DFT results

[CCSD(T)//ωB97X-D3(BJ)] gaseous Si(SiH3)2, name: bis(silyl)silicon (remark: not checked against measurements): EA (vertical) = 1.77 eV, AEA = 2.04 eV, anion vertical electron detachment energy (VEDE) = 2.22 eV
[r2SCAN+rVV10] amorphous-phase HfAl2O5, reaction Hf-O + HF → Hf-F + H-O of one molecule with one Hf-O bond, one representative scissile bond (2.23 Å), attacked Hf centre bound to 5 O, leaving-group O bound to 1 Al and 2 Hf at 100° and 140° to the scissile bond (remark: a learned potential made the glass; the molecule falls apart with no barrier): computed supercell band gap at Γ in the product state = 4.60 eV
[PBE0-D3(BJ)//ωB97X-D3(BJ)] gaseous TaCl4(NHtBu), name: (tert-butylamido)tetrachlorotantalum (remark: not checked against measurements): vertical ionisation energy (VIE) = 9.60 eV, EA (vertical) = 1.75 eV, AEA = 2.09 eV, anion vertical electron detachment energy (VEDE) = 2.44 eV
[HSE] sapphire (aluminium oxide), pair made of a vacant Al site and a Ge-on-Al substitution, charge 0, spin 1, about C1 symmetry, nucleus: O with 3 Al at 1.77 to 1.85 Å, 3.11 Å from the atom with the most spin (remark: the ground state is unsure): smallest-magnitude principal value of the ¹⁷O hyperfine tensor = -0.90 MHz, intermediate-magnitude principal value of the ¹⁷O hyperfine tensor = -1.42 MHz, principal component of A(¹⁷O) with the largest absolute value = -14.9 MHz, core contribution to the ¹⁷O Fermi contact term = 3.82 MHz
[r²SCAN] N_O defect in a-In-Ga-Zn-O with a cation ratio of In:Ga:Zn = 1:1:2, charge +1, as N bonded to an O, with O bonded to Ga at 1.92 Å, In at 2.11 Å, and N bonded to Zn at 1.98 Å, In at 2.09 Å, In at 2.23 Å (remark: a learned potential made the glass): length of the O–N bond = 1.510 Å, highest local vibrational mode frequency of the defect (harmonic, frozen host) = 790 cm⁻¹, net atomic charge of that O from Bader analysis = -0.93 e, net atomic charge of that N from Bader analysis = -0.81 e
[ωB97M-V//ωB97X-D3(BJ)] gas-phase dissociation ZnEtPh⁺ → ZnEt + Ph⁺ (remark: not checked against measurements): ΔE of dissociation at 0 K = 3.15 eV
[ωB97M-V/SMD//B3LYP-D4] Ga-O cleavage by aqueous acetic acid in a Ga(OH)2(H2O)-OGa(OH)2(H2O) cluster representing Ga2O3, 3 additional explicit H₂O, etchant at 1 mol L⁻¹, path starting with binding of the new group at the metal center (remark: this method missed its lab check; the metal has fewer neighbors than in many solids, so may react far more easily than its film; the metal may hold too few waters; ωB97M-V's barriers on metals are below measured ones; forms with a further bridge, which can be much lower, were left out): Gibbs free energy barrier at 25 °C (largest rise from the reactants or any preceding minimum) = 45.4 kJ mol⁻¹, common logarithm of the transition-state theory (TST) rate per bond per second in 1 molar etchant at 25 °C = 4.8
[HSE] silicon carbodiimide nitride (No. 41), Al-on-C substitution, atoms exchanged with reservoirs of the pure elements (remark: not checked against measurements): E_form (EF at midgap) = 1.97 eV, equilibrium charge state for a mid-gap Fermi level = -1 e, formation energy (charge +3, Fermi level at VBM) = -1.26 eV, formation energy (charge 0, Fermi level at VBM) = 2.70 eV, formation energy (charge -1, Fermi level at VBM) = 4.87 eV